Calculated properties

Crystal & Method & Remark & Result \\
\hline
glassy Al$_{0.64}$Si$_{0.24}$B$_{0.12}$O$_{1.239}$N$_{0.254}$ & r²SCAN with HSE06's shift & a learned potential made the glass & calculated Tauc gap 5.55 eV; refractive index at 633 nm 1.676 \\
glassy Ge$_{37}$As$_{12}$Se$_{51}$ & r²SCAN & a learned potential made the glass & static dielectric constant 13.7 \\
glassy Ge$_{40}$Sb$_{17}$Se$_{43}$ & HSE06 & a learned potential made the glass & calculated gap without tail states 1.51 eV \\
glassy (La$_{2}$O$_{3}$)$_{0.481}$(HfO$_{2}$)$_{0.519}$ & r²SCAN with HSE06's shift & a learned potential made the glass & calculated Tauc gap 5.26 eV; refractive index at 633 nm 2.060 \\
amorphous As40Te34Se26 & r²SCAN with HSE06's shift & a learned potential made the glass; this method failed a lab check: Tauc gap, between like materials & calculated Tauc gap 0.929 eV \\
glassy Ge$_{15}$Sb$_{10}$Te$_{24}$Se$_{51}$ & r²SCAN with HSE06's shift & a learned potential made the glass & refractive index at 1550 nm 3.170 \\
amorphous Si65Zn35 oxide & r²SCAN & a learned potential made the glass & static dielectric constant 6.06 \\
glassy (SiO$_{2}$)$_{0.919}$(La$_{2}$O$_{3}$)$_{0.081}$ & r²SCAN & a learned potential made the glass & formation energy -3.034 eV/atom \\
glassy Si$_{43}$Te$_{57}$ & r²SCAN & a learned potential made the glass & static dielectric constant 10.7 \\
glassy Si$_{23}$As$_{10}$Se$_{67}$ & r²SCAN+rVV10 & a learned potential made the glass & density 3.612 g/cm³; Young's modulus 12.4 GPa; mean coordination 2.56; mean bond length 2.326 Å; formation energy -0.288 eV/atom \\
amorphous Si52B48 oxide & r²SCAN with HSE06's shift & a learned potential made the glass & calculated Tauc gap 8.29 eV; refractive index at 633 nm 1.464 \\
amorphous Sn67Zn33 oxide & r²SCAN & a learned potential made the glass & static dielectric constant 14.2 \\
glassy (ZrO$_{2}$)$_{0.64}$(TiO$_{2}$)$_{0.36}$ & r²SCAN+rVV10 & a learned potential made the glass & density 4.981 g/cm³; Young's modulus 140 GPa; mean coordination of the cations 6.33; mean bond length 2.073 Å; formation energy -3.53 eV/atom \\
glassy Ge$_{33}$S$_{67}$ & r²SCAN with HSE06's shift & a learned potential made the glass; this method failed a lab check: Tauc gap, between like materials & calculated Tauc gap 2.24 eV \\
glassy (ZrO$_{2}$)$_{0.78}$(La$_{2}$O$_{3}$)$_{0.22}$ & r²SCAN+rVV10 & a learned potential made the glass & density 5.742 g/cm³; Young's modulus 114 GPa; mean coordination of the cations 6.59; mean bond length 2.270 Å; formation energy -3.71 eV/atom \\
glassy Ge$_{10}$As$_{26}$Sb$_{23}$Te$_{21.3}$Se$_{19.7}$ & r²SCAN+D3 & a learned potential made the glass & formation energy -0.00380 eV/atom \\
glassy (ZrO$_{2}$)$_{0.427}$(SiO$_{2}$)$_{0.292}$(HfO$_{2}$)$_{0.24}$(Y$_{2}$O$_{3}$)$_{0.042}$ & r²SCAN+rVV10 & a learned potential made the glass & density 5.426 g/cm³; Young's modulus 113 GPa; mean coordination of the cations 5.68; mean bond length 2.045 Å; formation energy -3.47 eV/atom \\
glassy (Al$_{2}$O$_{3}$)$_{0.328}$(SiO$_{2}$)$_{0.473}$(B$_{2}$O$_{3}$)$_{0.16}$(P$_{2}$O$_{5}$)$_{0.038}$ & r²SCAN & a learned potential made the glass & static dielectric constant 5.00 \\
glassy Hf$_{0.39}$Zr$_{0.36}$La$_{0.25}$O$_{1.711}$N$_{0.109}$ & r²SCAN & a learned potential made the glass & static dielectric constant 22.5 \\
amorphous Fe66B27Y7 & r²SCAN & a learned potential made the glass & density 6.739 g/cm³; mean coordination 11.7; mean bond length 2.499 Å; formation energy -0.0219 eV/atom \\
glassy (ZnO)$_{0.765}$(Ga$_{2}$O$_{3}$)$_{0.136}$(In$_{2}$O$_{3}$)$_{0.099}$ & r²SCAN & a learned potential made the glass & static dielectric constant 13.9 \\
glassy Ge$_{25}$Sb$_{14}$Te$_{6}$Se$_{55}$ & r²SCAN with HSE06's shift & a learned potential made the glass & refractive index at 1550 nm 3.259 \\
amorphous Ti21Ge6La5Te68 oxide & r²SCAN & a learned potential made the glass & static dielectric constant 22.1 \\
glassy (Al$_{2}$O$_{3}$)$_{0.561}$(La$_{2}$O$_{3}$)$_{0.308}$(SiO$_{2}$)$_{0.131}$ & r²SCAN & a learned potential made the glass & static dielectric constant 13.3 \\